{"formula": "orthorhombic GaB5N4As2", "sg": "No. 38", "xc": "SevenNet-l3i5 (machine-learned potential)", "remark": "doubtful: it includes the strain energy of another functional's geometry", "enthalpy of formation [eV atom⁻¹]": -0.1}
{"formula": "rhombohedral PbBi6Te10", "sg": "No. 166", "xc": "PET-OMat-S+D3(BJ) (machine-learned potential)", "enthalpy of formation [eV atom⁻¹]": -0.2, "expt.": "formation enthalpy = -333 kJ/mol (298 K)"}
{"formula": "La2YLuO6", "sg": "P3m1", "xc": "HSE06@PBE", "calculated direct band gap [eV]": 6.123}
{"formula": "monoclinic Sn2HfGeN4", "sg": "No. 8", "xc": "PET-OMat-S (machine-learned potential)", "Hill shear modulus [GPa]": 44.16, "Young's modulus (Voigt–Reuss–Hill average) [GPa]": 112.6, "νH": 0.274, "vL (polycrystal) [km s⁻¹]": 4.465, "transverse elastic wave velocity in the polycrystal [km s⁻¹]": 2.490, "ΘD (elastic) [K]": 328.5}
{"formula": "hexagonal Ni7Al2Ga2", "sg": "No. 187", "case": "(0001) biaxial strain, ε∥ = -3%, ε⊥ = 0", "xc": "PBE", "DOS within ~0.4 eV of EF [states/eV per atom]": 0.569, "E_strain [meV per atom]": 30.86, "direction-averaged in-plane stress σip (positive for tension) [GPa]": -13.98}
{"formula": "monoclinic AuCuSnBi", "sg": "No. 10", "case": "-0.8% [010] uniaxial strain", "xc": "MACE-MPA-0 (machine-learned potential)", "V/N [Å^3/atom]": 23}
{"formula": "hexagonal WReTe4", "sg": "No. 187", "case": "under an applied pressure of 0.5 GPa", "xc": "LDA", "magnetic moment [μB per atom]": 0.0}
{"formula": "HfSnTiN3", "sg": "P3m1", "xc": "PBE", "(ρλ)_c [10⁻¹⁶ Ω m²]": 1449}